First-principles data

- amorphous Si75La19B6 oxynitride with 65% N: DFT (r2SCAN) (remark: a learned potential made the glass) low-frequency dielectric constant 10.7
- amorphous Hf65Ta20Al15 oxide: r²SCAN with HSE06's shift (remark: a learned potential made the glass) computed E$_{Tauc}$ 5.03 eV, n at 633 nm 2.053
- non-crystalline Ge$_{0.44}$Te$_{0.36}$As$_{0.2}$: DFT (r2SCAN) (remark: a learned potential made the glass) low-frequency dielectric constant 24.2
- non-crystalline HfTiO$_x$ (Hf:Ti = 54:46): r²SCAN with HSE06's shift (remark: a learned potential made the glass) computed E$_{Tauc}$ 4.25 eV, n at 633 nm 2.229
- non-crystalline Hf$_{0.71}$Ta$_{0.15}$Y$_{0.14}$O$_x$: r²SCAN+rVV10 (remark: a learned potential made the glass) material density 8.636 g/cm³, modulus of elasticity in tension 129 GPa, avg. CN of cations 6.38, average bond distance 2.115 Å, E$_{form}$ -3.64 eV per atom
- non-crystalline HfTiSiO$_x$ (Hf:Ti:Si = 59:31:10): r²SCAN+rVV10 (remark: a learned potential made the glass) material density 7.066 g/cm³, modulus of elasticity in tension 129 GPa, avg. CN of cations 5.95, average bond distance 2.027 Å, E$_{form}$ -3.51 eV per atom
- non-crystalline hafnium silicon zirconium oxide (Si/(Hf+Si+Zr) = 0.08, Zr/(Hf+Si+Zr) = 0.07): DFT (r2SCAN) (remark: a learned potential made the glass) low-frequency dielectric constant 19.0
- non-crystalline B$_{0.54}$Si$_{0.31}$Na$_{0.15}$O$_x$: r²SCAN with HSE06's shift (remark: a learned potential made the glass) computed E$_{Tauc}$ 7.41 eV, n at 633 nm 1.477